Calculated properties

PET-MAD-S 1.6 (machine-learned potential) gives monoclinic In3B5As8 (Pm, monoclinic) a bulk modulus of 29 GPa.
PET-MAD-S 1.6 (machine-learned potential) predicts that trigonal NbSiC2 (P3m1, trigonal) has a bulk modulus of 198 GPa.
PBEsol predicts that half-Heusler ScAuSn has a bulk modulus of 102 GPa.
GFN1-xTB (tight binding) gives tetragonal Ge2Si (I4/mmm, tetragonal) (remark: doubtful: the cell is unstable against strain in DFT) a bulk modulus of 43 GPa.
PET-MAD-S 1.6 (machine-learned potential) predicts that rhombohedral PbMgSeTe (R3m, rhombohedral) has a bulk modulus of 46 GPa.
SevenNet-l3i5 (machine-learned potential) predicts that monoclinic Li6BiAsO8 (P2, monoclinic) has a bulk modulus of 83 GPa.
PBE gives Al4PN3 (P-43m) a bulk modulus of 149 GPa.
r2SCAN predicts that cubic Pd (palladium) (Fm-3m, cubic) has a bulk modulus of 186 GPa. When it is measured, the bulk modulus is 195 GPa.
MACE-MPA-0 (machine-learned potential) gives trigonal PtAg5 (P-3m1, trigonal) a bulk modulus of 104 GPa.
PET-MAD-S 1.6 (machine-learned potential) gives NaY2CuS4 (Cmcm) a bulk modulus of 55 GPa.
PBE gives rhombohedral ZnTiCS (R3m, rhombohedral) a bulk modulus of 62 GPa.
PET-OMat-S (machine-learned potential) gives Ga2AsSb (P-4m2) a bulk modulus of 50 GPa.